Computed values

single Cl-for-O substitution in an amorphous oxide with cation composition In:Ga:Zn = 1:1:2, where the removed O had bonds to In (2.04 and 2.17 Å) and Zn (2.07 and 2.10 Å) by hybrid DFT (HSE06) (remark: a learned potential made the glass; not checked against measurements; one site in one model; includes a lasting rearrangement of the glass) => reaction energy ΔE for V_O (charge 0) + ½Cl2 → filled site (charge +1) with E_F at the conduction band minimum (negative if favourable) -1.87 eV, reaction energy ΔE for V_O (charge +2) + ½Cl2 → filled site (charge +1) with E_F at the conduction band minimum (negative if favourable) -3.20 eV
single F-for-O substitution in an amorphous oxide with cation composition In:Ga:Zn = 3:1:1, O site, original bond lengths 2.07 Å (Zn) and 2.12, 2.16, 2.22 Å (In) by HISS (remark: a learned potential made the glass; not checked against measurements; one site in one model) => reaction energy ΔE for V_O (charge 0) + ½F2 → filled site (charge +1) with E_F at the conduction band minimum (negative if favourable) -4.91 eV, reaction energy ΔE for V_O (charge +2) + ½F2 → filled site (charge +1) with E_F at the conduction band minimum (negative if favourable) -5.54 eV
N occupying the oxygen site in a-InGaZnO4 cooled from the melt at 3 K/ps, O site with Ga–O = 1.82 Å, Zn–O = 1.91 Å and In–O = 2.07 Å before defect formation by hybrid DFT (HSE06) (remark: a learned potential made the glass; not checked against measurements, and a related check on crystals missed; one site in one model) => reaction energy ΔE for V_O (charge 0) + ½N2 → filled site (charge -1) with E_F at the conduction band minimum (negative if favourable) 0.32 eV, reaction energy ΔE for V_O (charge +2) + ½N2 → filled site (charge -1) with E_F at the conduction band minimum (negative if favourable) -1.34 eV
single N-for-O substitution in an amorphous oxide with cation composition In:Ga:Zn = 3:2:1, O site, defect-free cell: d(O–Ga) = 1.91 Å, d(O–In) = 2.17, 2.21 Å, d(O–Zn) = 2.24 Å by hybrid DFT (HSE06) (remark: a learned potential made the glass; not checked against measurements, and a related check on crystals missed; one site in one model) => reaction energy ΔE for V_O (charge 0) + ½N2 → filled site (charge -1) with E_F at the conduction band minimum (negative if favourable) 0.06 eV, reaction energy ΔE for V_O (charge +2) + ½N2 → filled site (charge -1) with E_F at the conduction band minimum (negative if favourable) 0.89 eV
N dopant at the O site of amorphous Ga-Zn-O with cation ratio Ga:Zn = 2:1, O site, d(Ga–O) = 1.85, 1.90, 1.90 Å in the defect-free cell by DFT (r2SCAN) (remark: a learned potential made the glass; not checked against measurements, and a related check on crystals missed; one site in one model) => reaction energy ΔE for V_O (charge 0) + ½N2 → filled site (charge -1) with E_F at the conduction band minimum (negative if favourable) -0.57 eV, reaction energy ΔE for V_O (charge +2) + ½N2 → filled site (charge -1) with E_F at the conduction band minimum (negative if favourable) -1.59 eV
F dopant at the O site of amorphous In-Ga-O with cation ratio In:Ga = 1:2, on a host O site, original nearest neighbours Ga (1.81 Å), Ga (1.86 Å) and In (2.06 Å) by HISS (remark: a learned potential made the glass; not checked against measurements; one site in one model) => reaction energy ΔE for V_O (charge 0) + ½F2 → filled site (charge +1) with E_F at the conduction band minimum (negative if favourable) -3.67 eV, reaction energy ΔE for V_O (charge +2) + ½F2 → filled site (charge +1) with E_F at the conduction band minimum (negative if favourable) -5.55 eV
single N-for-O substitution in an amorphous oxide with cation composition In:Ga:Zn = 5:1:3, O site, original bond lengths 2.06 Å (Zn) and 2.09, 2.12, 2.46 Å (In) by HSE06 (relaxed in HSE06) (remark: a learned potential made the glass; not checked against measurements, and a related check on crystals missed; one site in one model) => reaction energy ΔE for V_O (charge 0) + ½N2 → filled site (charge -1) with E_F at the conduction band minimum (negative if favourable) 1.09 eV
F on O's site in amorphous In-Ga-Zn oxide (In:Ga:Zn = 10:1:1), at an O site originally bonded to In at 2.09 Å, In at 2.15 Å, In at 2.26 Å, In at 2.42 Å by hybrid DFT (HSE06) (remark: a learned potential made the glass; not checked against measurements; one site in one model) => reaction energy ΔE for V_O (charge 0) + ½F2 → filled site (charge +1) with E_F at the conduction band minimum (negative if favourable) -4.48 eV, reaction energy ΔE for V_O (charge +2) + ½F2 → filled site (charge +1) with E_F at the conduction band minimum (negative if favourable) -4.26 eV
F dopant at the O site of amorphous In-Ga-O with cation ratio In:Ga = 3:1, on a host O site, original nearest neighbours Ga (1.84 Å), Ga (1.88 Å) and In (2.18 Å) by hybrid DFT (HSE06) (remark: a learned potential made the glass; not checked against measurements; one site in one model) => reaction energy ΔE for V_O (charge 0) + ½F2 → filled site (charge +1) with E_F at the conduction band minimum (negative if favourable) -4.47 eV, reaction energy ΔE for V_O (charge +2) + ½F2 → filled site (charge +1) with E_F at the conduction band minimum (negative if favourable) -4.24 eV
F on O's site in amorphous In-Ga-Zn oxide (In:Ga:Zn = 2:1:3), at an O site originally bonded to Ga at 1.78 Å, Zn at 1.88 Å, Zn at 1.97 Å by DFT (r2SCAN) (remark: a learned potential made the glass; not checked against measurements; one site in one model) => reaction energy ΔE for V_O (charge 0) + ½F2 → filled site (charge +1) with E_F at the conduction band minimum (negative if favourable) -4.52 eV, reaction energy ΔE for V_O (charge +2) + ½F2 → filled site (charge +1) with E_F at the conduction band minimum (negative if favourable) -4.25 eV
F dopant at the O site of amorphous In-Zn-O with cation ratio In:Zn = 2:1, at an O site originally bonded to Zn at 1.87 Å, In at 2.04 Å, Zn at 2.05 Å by DD-PBE0 (remark: a learned potential made the glass; not checked against measurements; one site in one model) => reaction energy ΔE for V_O (charge 0) + ½F2 → filled site (charge +1) with E_F at the conduction band minimum (negative if favourable) -3.79 eV, reaction energy ΔE for V_O (charge +2) + ½F2 → filled site (charge +1) with E_F at the conduction band minimum (negative if favourable) -5.23 eV
single Cl-for-O substitution in an amorphous oxide with cation composition In:Ga:Zn = 4:1:1, O site, original bond lengths 2.02 Å (Zn) and 2.16, 2.16, 2.39 Å (In) by HSE06 (relaxed in HSE06) (remark: a learned potential made the glass; not checked against measurements; one site in one model) => reaction energy ΔE for V_O (charge 0) + ½Cl2 → filled site (charge +1) with E_F at the conduction band minimum (negative if favourable) -2.35 eV, reaction energy ΔE for V_O (charge +2) + ½Cl2 → filled site (charge +1) with E_F at the conduction band minimum (negative if favourable) -2.01 eV
single Cl-for-O substitution in an amorphous oxide with cation composition In:Ga:Zn = 1:2:1, at the oxygen position bound to zinc at 1.93, 1.94 and 2.01 Å and to gallium at 2.02 Å before defect formation by HSE06 (relaxed in HSE06) (remark: a learned potential made the glass; not checked against measurements; one site in one model) => reaction energy ΔE for V_O (charge 0) + ½Cl2 → filled site (charge +1) with E_F at the conduction band minimum (negative if favourable) -2.57 eV, reaction energy ΔE for V_O (charge +2) + ½Cl2 → filled site (charge +1) with E_F at the conduction band minimum (negative if favourable) -2.42 eV
F dopant at the O site of amorphous In-Ga-O with cation ratio In:Ga = 1:5, O site, d(Ga–O) = 1.85, 1.85, 1.89 Å in the defect-free cell by DFT (r2SCAN) (remark: a learned potential made the glass; not checked against measurements; one site in one model) => reaction energy ΔE for V_O (charge 0) + ½F2 → filled site (charge +1) with E_F at the conduction band minimum (negative if favourable) -4.45 eV, reaction energy ΔE for V_O (charge +2) + ½F2 → filled site (charge +1) with E_F at the conduction band minimum (negative if favourable) -4.73 eV
single F-for-O substitution in an amorphous oxide with cation composition In:Ga:Zn = 3:1:2, O site originally coordinated by four In atoms at 2.10, 2.18, 2.21 and 2.27 Å by DFT (r2SCAN) (remark: a learned potential made the glass; not checked against measurements; one site in one model) => reaction energy ΔE for V_O (charge 0) + ½F2 → filled site (charge +1) with E_F at the conduction band minimum (negative if favourable) -5.43 eV, reaction energy ΔE for V_O (charge +2) + ½F2 → filled site (charge +1) with E_F at the conduction band minimum (negative if favourable) -4.60 eV
single F-for-O substitution in an amorphous oxide with cation composition In:Ga:Zn = 1:4:1, O site with Ga–O = 1.82 Å, Zn–O = 1.96 Å and In–O = 2.08 Å before defect formation by DFT (r2SCAN) (remark: a learned potential made the glass; not checked against measurements; one site in one model) => reaction energy ΔE for V_O (charge 0) + ½F2 → filled site (charge +1) with E_F at the conduction band minimum (negative if favourable) -4.19 eV, reaction energy ΔE for V_O (charge +2) + ½F2 → filled site (charge +1) with E_F at the conduction band minimum (negative if favourable) -5.42 eV
Cl dopant at the O site of amorphous In-Ga-O with cation ratio In:Ga = 1:1, on a host O site, original nearest neighbours Ga (1.84 Å), Ga (1.86 Å) and In (2.08 Å) by DFT (r2SCAN) (remark: a learned potential made the glass; not checked against measurements; one site in one model; includes a lasting rearrangement of the glass) => reaction energy ΔE for V_O (charge 0) + ½Cl2 → filled site (charge +1) with E_F at the conduction band minimum (negative if favourable) -2.02 eV, reaction energy ΔE for V_O (charge +2) + ½Cl2 → filled site (charge +1) with E_F at the conduction band minimum (negative if favourable) -0.93 eV
N on O's site in amorphous In-Ga-Zn oxide (In:Ga:Zn = 5:1:6), at an O site originally bonded to Ga at 1.83 Å, Zn at 1.90 Å, In at 2.20 Å by DD-PBE0 (remark: a learned potential made the glass; not checked against measurements, and a related check on crystals missed; one site in one model) => reaction energy ΔE for V_O (charge 0) + ½N2 → filled site (charge -1) with E_F at the conduction band minimum (negative if favourable) 1.12 eV, reaction energy ΔE for V_O (charge +2) + ½N2 → filled site (charge -1) with E_F at the conduction band minimum (negative if favourable) 1.61 eV
single F-for-O substitution in an amorphous oxide with cation composition In:Ga:Zn = 1:3:2, at the oxygen position bound to gallium at 1.86, 1.87 and 2.19 Å and to indium at 2.30 Å before defect formation by HSE06 (relaxed in HSE06) (remark: a learned potential made the glass; not checked against measurements; one site in one model) => reaction energy ΔE for V_O (charge 0) + ½F2 → filled site (charge +1) with E_F at the conduction band minimum (negative if favourable) -3.74 eV, reaction energy ΔE for V_O (charge +2) + ½F2 → filled site (charge +1) with E_F at the conduction band minimum (negative if favourable) -4.42 eV
F on O's site in amorphous In-Ga-Zn oxide (In:Ga:Zn = 1:3:6), at an O site originally bonded to Zn at 1.92 Å, Zn at 1.97 Å, Ga at 2.03 Å, In at 2.23 Å by HISS (remark: a learned potential made the glass; not checked against measurements; one site in one model; a lower form of another sort isn't counted) => reaction energy ΔE for V_O (charge 0) + ½F2 → filled site (charge +1) with E_F at the conduction band minimum (negative if favourable) -4.11 eV
Cl on O's site in amorphous In-Ga-Zn oxide (In:Ga:Zn = 2:1:2), at an O site originally bonded to Zn at 2.03 Å, Zn at 2.08 Å, In at 2.11 Å, In at 2.25 Å by HISS (remark: a learned potential made the glass; not checked against measurements; one site in one model; includes a lasting rearrangement of the glass) => reaction energy ΔE for V_O (charge 0) + ½Cl2 → filled site (charge +1) with E_F at the conduction band minimum (negative if favourable) -2.91 eV, reaction energy ΔE for V_O (charge +2) + ½Cl2 → filled site (charge +1) with E_F at the conduction band minimum (negative if favourable) -2.54 eV
F on O's site in amorphous In-Ga oxide (In:Ga = 2:1), at an O site originally bonded to In at 2.08 Å, In at 2.14 Å, In at 2.15 Å, In at 2.40 Å by HSE06 (relaxed in HSE06) (remark: a learned potential made the glass; not checked against measurements; one site in one model) => reaction energy ΔE for V_O (charge 0) + ½F2 → filled site (charge +1) with E_F at the conduction band minimum (negative if favourable) -4.71 eV, reaction energy ΔE for V_O (charge +2) + ½F2 → filled site (charge +1) with E_F at the conduction band minimum (negative if favourable) -4.49 eV
F dopant at the O site of amorphous In-Zn-O with cation ratio In:Zn = 1:2, O site originally coordinated by four Zn atoms at 1.88, 1.92, 1.94 and 2.12 Å by DFT (r2SCAN) (remark: a learned potential made the glass; not checked against measurements; one site in one model) => reaction energy ΔE for V_O (charge 0) + ½F2 → filled site (charge +1) with E_F at the conduction band minimum (negative if favourable) -4.97 eV, reaction energy ΔE for V_O (charge +2) + ½F2 → filled site (charge +1) with E_F at the conduction band minimum (negative if favourable) -3.92 eV
Cl on O's site in amorphous Ga2O3, at an O site originally bonded to Ga at 1.90 Å, Ga at 1.90 Å, Ga at 1.98 Å by hybrid DFT (HSE06) (remark: a learned potential made the glass; not checked against measurements; one site in one model) => reaction energy ΔE for V_O (charge 0) + ½Cl2 → filled site (charge +1) with E_F at the conduction band minimum (negative if favourable) -0.85 eV, reaction energy ΔE for V_O (charge +2) + ½Cl2 → filled site (charge +1) with E_F at the conduction band minimum (negative if favourable) -2.09 eV